Calculated properties

Within SevenNet-0 (machine-learned potential), Ba2EuReO6 in Fm-3m (remark: not the ground state) is found to have a cell volume per atom of 16 Å^3/atom.
BaCa<sub>6</sub>Se<sub>8</sub>Sr in Imm2 was studied in DFT (PBEsol), where its cell volume per atom equals 27 Å^3/atom.
Bi<sub>2</sub>S<sub>3</sub>Sb<sub>2</sub>Te<sub>3</sub> in Pm was studied in r²SCAN+D3(BJ)+SOC, where its cell volume per atom equals 30 Å^3/atom.
Within r2SCAN meta-GGA, Ni<sub>5</sub>PdPt<sub>4</sub> in P4/mmm is found to have a cell volume per atom of 13 Å^3/atom.
Sc5SiS5 in C2/m was studied in r2SCAN meta-GGA, where its cell volume per atom equals 20 Å^3/atom.
HfSi<sub>2</sub>Ta<sub>2</sub>Zr in I4mm was studied in r2SCAN meta-GGA, where its cell volume per atom equals 18 Å^3/atom.
Within r2SCAN meta-GGA, H<sub>9</sub>LiMg<sub>2</sub>Ni<sub>3</sub> in P-3m1 is found to have a cell volume per atom of 7 Å^3/atom.
Within DFT (PBEsol), FeGaGeMn<sub>5</sub> in Amm2 is found to have a cell volume per atom of 11 Å^3/atom.
CuFrLi<sub>2</sub>Na<sub>2</sub>P<sub>2</sub> in C2/m was studied in DFT (PBEsol), where its cell volume per atom equals 24 Å^3/atom.
BaO<sub>6</sub>Ru<sub>2</sub> in Pbam was studied in SevenNet-l3i5 (machine-learned potential), where its cell volume per atom equals 13 Å^3/atom.
Within MACE-MPA-0 (machine-learned potential), As<sub>2</sub>Ge<sub>2</sub>HgP<sub>2</sub>Zn in P1 is found to have a cell volume per atom of 23 Å^3/atom.
Within vdW-DF2, SSiY<sub>2</sub> in I4<sub>1</sub>/amd is found to have a cell volume per atom of 25 Å^3/atom.